DFT results

Task: estimate the r2SCAN+U result for LiMnInF6 (P42nm).
Answer: valence-band hole effective mass within the ab plane 2.7 m_0

Task: estimate the r²SCAN result for barium gallate (C2).
Answer: hole effective mass at 4° from the a axis 5.8 m_0, hole eff. mass (4° from ab-plane normal) 15 m_0 and mh* (∥ b) 27 m_0

Q: What does r2SCAN+rVV10 give for C₆H₁₇GeN₃S₃ (P1̄)?
A: The mh* at 20° from [110] is 3.1 m_0, the mh* at 3° from [11̄1̄] is 6.1 m_0 and the mh* at 7° from [011̄] is 14 m_0.

Task: estimate the r²SCAN result for Na₂CrHf₂S₆ (C2/m).
Answer: mh* (∥ b) 2.1 m_0, hole effective mass at 2° from the a axis 4.0 m_0 and hole eff. mass (2° from ab-plane normal) 17 m_0

Q: What does r2SCAN+U+rVV10 give for CsScVI₆ (P312)?
A: The valence-band hole effective mass within the ab plane is 23 m_0 and the mh* along c is 22 m_0.

Task: estimate the r²SCAN result for Cu₂HgSiSe₂S₂ (Fmm2).
Answer: mh* (∥ b) 0.63 m_0, mh* along c 1.0 m_0 and hole effective mass along the a axis 1.6 m_0

Q: What does r2SCAN+rVV10 give for C₂₄H₁₈CuN₈O₂ (P1̄)?
A: The hole effective mass along the a axis is 14 m_0.

Task: estimate the r2SCAN+U+rVV10 result for TlMoCl₆ (R3̄m).
Answer: valence-band hole effective mass within the ab plane 1.9 m_0 and mh* along c 1.0 m_0

Task: estimate the r²SCAN result for diprotactinium pentoxide (C2/c).
Answer: hole effective mass perpendicular to the bc plane 0.40 m_0, mh* (∥ b) 1.6 m_0 and mh* along c 2.1 m_0

Task: estimate the r2SCAN+rVV10 result for Ba₄P₂Se (I4₁/amd).
Answer: valence-band hole effective mass within the ab plane 1.4 m_0 and mh* along c 2.6 m_0

Task: estimate the r2SCAN+rVV10 result for C₉H₉N₃O₆ (P1̄).
Answer: hole effective mass at 3° from the a axis 4.3 m_0 and effective hole mass along a direction tilted 15° from the c axis 24 m_0

Task: estimate the r2SCAN+rVV10 result for K₂GaNpCl₆ (R3).
Answer: valence-band hole effective mass within the ab plane 17 m_0 and mh* along c 45 m_0